Simulation summary

r2SCAN+rVV10 run on single quintuple layer of In₂S₂Se in the α-In₂Se₃ type with S-In-Se-In-S atomic sheets from the bottom, uniform polarization reversal at fixed lattice, starting with the fourfold metal below and sixfold above, s is the path length over all atoms (remark: not checked against measurements) finished: energy with respect to the initial configuration at s = 0.3 Å = 3.4 meV per 5-atom cell, energy with respect to the initial configuration at s = 0.61 Å = 10.5 meV per 5-atom cell, energy with respect to the initial configuration at s = 0.97 Å = 15.7 meV per 5-atom cell, energy with respect to the initial configuration at s = 1.24 Å = 12.8 meV per 5-atom cell, energy with respect to the initial configuration at s = 1.56 Å = -2.9 meV per 5-atom cell, energy with respect to the initial configuration at s = 1.88 Å = -31.3 meV per 5-atom cell